* orthorhombic SrMoO$_4$ (Cmcm): HSE06 formation energy -2.53 eV/atom [measured: SrMoO4 (I41/a): formation enthalpy -1561.1 kJ/mol (298 K)]
* rhombohedral UPt(11$\bar{2}$0) surface (R$\bar{3}$m), thickness t = 4.3 Å: HSE06 magnetic moment 1.30 μB/atom
* orthorhombic CaRuGa$_2$(100) surface (Pnma), thickness t = 3.7 Å: HSE06 (remark: doubtful: it includes the strain energy of another functional's geometry) surface energy 1.24 J/m2
* rhombohedral BaRh$_2$In(11$\bar{2}$0) surface (R$\bar{3}$m), thickness t = 6.9 Å: vdW-DF-C09 work function 2.94 eV
* orthorhombic InGa$_5$Al$_2$N$_8$ (C222): LDA calculated widest gap near the Fermi level 1.942 eV, calculated gap between filled and empty levels 1.942 eV
* MoVS4, sheet: PBEsol work function 6.00 eV
* monoclinic Hf$_6$TiC$_5$N$_2$ (Cm), Va$_{Hf}^{0}$ center (site 6 of 6), 42-atom host supercell: HSE03 density of states within about 0.4 eV of the Fermi level 0.122 states/eV per atom
* orthorhombic La$_5$Pt$_2$Sn (Fmmm), Sr$_{La}$ center (3-fold site), 1 of 20 replaced: HSE06 (remark: doubtful: it includes the strain energy of another functional's geometry) substitution energy 0.48 eV